- NaSb3F10 (P6_3): r²SCAN formation energy -2.59 eV/atom
- CuPdAsO6 (P-31c): r²SCAN electrons per atom (filled shells, As 4p) 1.1, band centre from the Fermi level (filled shells, As 4p) -6.14 eV, electrons per atom (filled shells, O 2p) 4.9, band centre from the Fermi level (filled shells, O 2p) -3.51 eV
- FrLiZnSe2 (I-4m2): r²SCAN r2SCAN gap without the coupling 2.37 eV
- AgTiTe3 (P2_1/m): r²SCAN+rVV10 resistivity times mean free path along worst axis 59.1 ×10⁻¹⁶ Ω m²
- CaY2Cu3 (P4/mmm): r²SCAN electrons per atom (filled shells, Y 4d) 2.4, band centre from the Fermi level (filled shells, Y 4d) -1.94 eV, electrons per atom (filled shells, Cu 3d) 9.7, band centre from the Fermi level (filled shells, Cu 3d) -3.06 eV
- Ba3Mg7Zn4 (C2/m): r²SCAN resistivity times mean free path along worst axis 38.2 ×10⁻¹⁶ Ω m²
- KICl4 (I4/mcm): r²SCAN+rVV10 quadrupole coupling size (I) 3048 MHz, highest NQR line (I) 914 MHz, field gradient Vzz (Cl) 23.3 ×10²¹ V/m², field gradient's asymmetry (Cl) 0.01, quadrupole coupling size (Cl) 46.0 MHz, highest NQR line (Cl) 23.0 MHz
- FrRu(SO4)2 (C2/m): r²SCAN field gradient Vzz (Fr) -18.6 ×10²¹ V/m², field gradient's asymmetry (Fr) 0.62, field gradient Vzz (Ru) -16.7 ×10²¹ V/m², field gradient's asymmetry (Ru) 0.62, quadrupole coupling size (Ru) 186 MHz, highest NQR line (Ru) 52.5 MHz
- Mg5PtAu6 (Immm): r²SCAN permittivity at 633 nm (ε1) -15, permittivity at 633 nm (ε2) 14
- Y3Au2Zn4 (C2/m): r²SCAN shear modulus 35.2 GPa, Young's modulus 92.7 GPa, Poisson ratio 0.32, density 8.37 g/cm³, hydrostatic bulk modulus 78.4 GPa, universal anisotropy index 0.41
- tetragonal KHF2: r²SCAN electron density of states mass 0.58 m_e, effective density of conduction states at 300 K 1.1e+19 per cm³, distance to the next conduction band 2.72 eV, hole mass 6.5 m_e, hole density of states mass 10 m_e, effective density of valence states at 300 K 8.1e+20 per cm³
- CsPO2F2 (Pnma): r²SCAN electrons per atom (filled shells, F 2p) 5.5, band centre from the valence band top (filled shells, F 2p) -4.94 eV